First-principles data

BLYP run on CaPbHf₂O₆ [Imm2], V_O× center (site 1 of 3), 40-atom cell, μ_i = μ_i(pure element) (remark: doubtful: it includes the strain energy of another functional's geometry) finished: energy of formation = 6.36 eV
DFT-r2SCAN run on Rh2PtAl [I-4m2], neutral Rh vacancy (site 2 of 2), 32-atom cell, from the pure elements finished: energy of formation = 0.67 eV
DFT-r2SCAN run on YRhAuAg [Pmmm], Ag_Rh× center, 32-atom cell, μ_i = μ_i(pure element) finished: energy of formation = 1.69 eV
DFT-PBEsol run on ordered Ge₀.₇₅Si₀.₂₅ [Cmcm], Cuᵢ× center, supercell size: 32 atoms, chemical potential limit: Ge-rich finished: energy of formation = 1.53 eV
DFT-r2SCAN run on Ag₅CuAl₄ [Pm], V_Ag× center (site 3 of 5), 40-atom cell, μ_i = μ_i(pure element) finished: energy of formation = 0.41 eV
DFT-HSE06 run on Hf6PdGa2 [P-62m], neutral Ar interstitial, 27-atom cell, from the pure elements (remark: doubtful: it includes the strain energy of another functional's geometry) finished: energy of formation = 6.97 eV
PET-OMat-S (machine-learned potential) run on Fe₂Ir₉Ni [P4/mmm], Ni_Fe× center, 48-atom cell, μ_i = μ_i(pure element) finished: energy of formation = 0.49 eV
DFT-PBEsol run on ordered Ge₀.₂Si₀.₈O₂ [F222], Ge_Si× center, 30-atom cell, μ_i = μ_i(pure element) (remark: doubtful: it relaxed to a cell whose proportions differ from the given one's by over 8%) finished: energy of formation = 3.53 eV